Simulation summary

* tetragonal WFe₂Pt (P4/mmm, No. 123): DFT (r2SCAN) width of hyperbolic range 0.00 eV, mean interband ε2 from 800 to 2500 nm 62